{"formula": "CrCu3", "sg": "Pmmn", "case": "(001) plane strained biaxially by -1%", "xc": "PBEsol", "mean density of states in a window of roughly ±0.2 eV centred on EF [states/eV per atom]": 0.575, "maximum spin magnetic moment on a single atom [μB]": 2.888, "total energy per atom referenced to zero strain [meV atom⁻¹]": 2.065, "average in-plane stress (tensile positive) [GPa]": -2.466}
{"formula": "Ge2PbSi", "sg": "Amm2", "case": "uniaxial strain ∥ [100]: -0.8%", "xc": "HSE06", "mean density of states in a window of roughly ±0.2 eV centred on EF [states/eV per atom]": 0.040}
{"formula": "O2Sc", "sg": "Fm-3m", "xc": "r2SCAN", "mean density of states in a window of roughly ±0.2 eV centred on EF [states/eV per atom]": 1.060, "mean Fermi speed [10⁵ m/s]": 2.706, "energy relative to the C2/m phase [meV atom⁻¹]": 400.0}
{"formula": "ordered Zr0.5Ti0.5Se2", "sg": "P2/m", "case": "(001) plane strained biaxially by -3%", "xc": "mBEEF", "mean density of states in a window of roughly ±0.2 eV centred on EF [states/eV per atom]": 0.105}
{"formula": "AlInPt", "sg": "P4/nmm", "xc": "HSE06", "mean density of states in a window of roughly ±0.2 eV centred on EF [states/eV per atom]": 0.338}
{"formula": "GeLaOZn2", "sg": "Cmcm", "xc": "vdW-DF-cx", "mean density of states in a window of roughly ±0.2 eV centred on EF [states/eV per atom]": 0.290}
{"formula": "Al5Fe2TaTi", "sg": "Cm", "xc": "r2SCAN", "mean density of states in a window of roughly ±0.2 eV centred on EF [states/eV per atom]": 0.610, "degree of spin polarisation around EF [%]": -4.46, "maximum spin magnetic moment on a single atom [μB]": 1.942}
{"formula": "CCrN4Zr4", "sg": "Imm2", "xc": "PBEsol", "mean density of states in a window of roughly ±0.2 eV centred on EF [states/eV per atom]": 0.321, "degree of spin polarisation around EF [%]": -4.55, "maximum spin magnetic moment on a single atom [μB]": 2.288}
{"formula": "B2 AlRh", "sg": "Pm-3m", "xc": "LDA", "mean density of states in a window of roughly ±0.2 eV centred on EF [states/eV per atom]": 0.308, "mean Fermi speed [10⁵ m/s]": 5.262}
{"formula": "Sc3RuIr2Al3", "sg": "P-62m", "case": "-3.6% uniaxial strain along [0001], other dimensions held", "xc": "r2SCAN", "mean density of states in a window of roughly ±0.2 eV centred on EF [states/eV per atom]": 0.738, "total energy per atom referenced to zero strain [meV atom⁻¹]": 12.65, "uniaxial normal stress (compression negative) [GPa]": -6.915}
{"formula": "NbPt", "sg": "Pm-3m", "xc": "HSE06", "mean density of states in a window of roughly ±0.2 eV centred on EF [states/eV per atom]": 1.023, "mean Fermi speed [10⁵ m/s]": 5.780}
{"formula": "TaNiSi3", "sg": "Cmmm", "case": "on the lattice of HfNiSi3", "xc": "HSE06", "mean density of states in a window of roughly ±0.2 eV centred on EF [states/eV per atom]": 0.406}
{"formula": "AlPdSn", "sg": "R3m", "xc": "PBEsol", "mean density of states in a window of roughly ±0.2 eV centred on EF [states/eV per atom]": 0.392, "mean Fermi speed [10⁵ m/s]": 7.034}
{"formula": "AgPdZr", "sg": "I4mm", "xc": "rMS-RPBEl", "mean density of states in a window of roughly ±0.2 eV centred on EF [states/eV per atom]": 0.420, "mean Fermi speed [10⁵ m/s]": 4.906}
{"formula": "CoGeLa", "sg": "I4_1md", "xc": "r2SCAN", "mean density of states in a window of roughly ±0.2 eV centred on EF [states/eV per atom]": 0.712, "shear modulus (VRH average) [GPa]": 30.77, "E_VRH [GPa]": 83.49, "elastic stiffness constant C11 [GPa]": 148.9, "elastic stiffness constant C12 [GPa]": 57.45, "elastic stiffness constant C13 [GPa]": 80.25}
{"formula": "NbNi6Si", "sg": "P4/mmm", "xc": "MS0", "mean density of states in a window of roughly ±0.2 eV centred on EF [states/eV per atom]": 0.561}
{"formula": "Sc2Rh4ZnAl", "sg": "R-3m", "xc": "r2SCAN", "mean density of states in a window of roughly ±0.2 eV centred on EF [states/eV per atom]": 0.311, "shear modulus (VRH average) [GPa]": 78.85, "E_VRH [GPa]": 205.4, "elastic stiffness constant C11 [GPa]": 279.4, "elastic stiffness constant C12 [GPa]": 122.5, "elastic stiffness constant C13 [GPa]": 118.9}
{"formula": "MgPd5Al4", "sg": "P4/mmm", "xc": "HSE12s", "mean density of states in a window of roughly ±0.2 eV centred on EF [states/eV per atom]": 0.274}
{"formula": "GaRh2Ti", "sg": "Fm-3m", "xc": "r²SCAN+SOC", "mean density of states in a window of roughly ±0.2 eV centred on EF [states/eV per atom]": 0.775}
{"formula": "STeTi", "sg": "P2/m", "xc": "rVV10", "mean density of states in a window of roughly ±0.2 eV centred on EF [states/eV per atom]": 0.364, "shear modulus (VRH average) [GPa]": 19.93, "E_VRH [GPa]": 50.47, "VRH Poisson's ratio": 0.266}
{"formula": "γ''-NbNi3", "sg": "I4/mmm", "case": "-1.5% biaxial strain in the (001) plane", "xc": "PBEsol", "mean density of states in a window of roughly ±0.2 eV centred on EF [states/eV per atom]": 0.408, "mean Fermi speed [10⁵ m/s]": 4.086, "total energy per atom referenced to zero strain [meV atom⁻¹]": 6.439, "average in-plane stress (tensile positive) [GPa]": -5.641}
{"formula": "HfTe", "sg": "P4/nmm", "case": "(001) biaxial strain, ε∥ = +3.6%, ε⊥ = 0", "xc": "HISS", "mean density of states in a window of roughly ±0.2 eV centred on EF [states/eV per atom]": 0.544}
{"formula": "YPdAl5", "sg": "P4/mmm", "xc": "r2SCAN", "mean density of states in a window of roughly ±0.2 eV centred on EF [states/eV per atom]": 0.288}
{"formula": "CuGa2Sc2", "sg": "Amm2", "xc": "PBEsol", "mean density of states in a window of roughly ±0.2 eV centred on EF [states/eV per atom]": 0.731}
{"formula": "La4Co4AlGa", "sg": "C2", "xc": "HSE06", "remark": "doubtful: it relaxed to a cell whose proportions differ from the given one's by over 8%", "mean density of states in a window of roughly ±0.2 eV centred on EF [states/eV per atom]": 0.456}
{"formula": "V2Sn", "sg": "Cmcm", "case": "on the lattice of V2Al", "xc": "r2SCAN", "mean density of states in a window of roughly ±0.2 eV centred on EF [states/eV per atom]": 0.553}
{"formula": "NiW3", "sg": "Pm-3n", "xc": "LDA", "mean density of states in a window of roughly ±0.2 eV centred on EF [states/eV per atom]": 1.047}
{"formula": "In2Ti5", "sg": "C2/m", "case": "-3% uniaxial deformation along [001], cell otherwise fixed", "xc": "PBEsol", "mean density of states in a window of roughly ±0.2 eV centred on EF [states/eV per atom]": 1.026, "total energy per atom referenced to zero strain [meV atom⁻¹]": 11.29, "uniaxial normal stress (compression negative) [GPa]": -5.760}
{"formula": "Al4MoNi5", "sg": "P4/mmm", "case": "(001) plane strained biaxially by +1.5%", "xc": "LDA", "mean density of states in a window of roughly ±0.2 eV centred on EF [states/eV per atom]": 0.625}
{"formula": "FeMn2Pb", "sg": "P4/mmm", "xc": "PBEsol", "remark": "doubtful", "mean density of states in a window of roughly ±0.2 eV centred on EF [states/eV per atom]": 0.801, "degree of spin polarisation around EF [%]": -32.31, "maximum spin magnetic moment on a single atom [μB]": 2.877, "magnetocrystalline anisotropy per atom (positive favours an easy axis over an easy plane) [meV atom⁻¹]": -0.335, "uniaxial magnetocrystalline anisotropy constant Ku (positive for easy axis) [MJ/m³]": -3.686, "element-resolved orbital moment for the most magnetic element [μB]": 0.003}
{"formula": "TiCu5", "sg": "F-43m", "case": "+1.5% uniaxial strain along [110], other dimensions held", "xc": "r2SCAN", "mean density of states in a window of roughly ±0.2 eV centred on EF [states/eV per atom]": 0.669, "total energy per atom referenced to zero strain [meV atom⁻¹]": 2.201, "uniaxial normal stress (compression negative) [GPa]": 3.649}
{"formula": "Cu5NiRh4", "sg": "P3m1", "case": "(0001) plane strained biaxially by -1%", "xc": "HISS", "mean density of states in a window of roughly ±0.2 eV centred on EF [states/eV per atom]": 0.275, "degree of spin polarisation around EF [%]": -10.70, "maximum spin magnetic moment on a single atom [μB]": 1.411}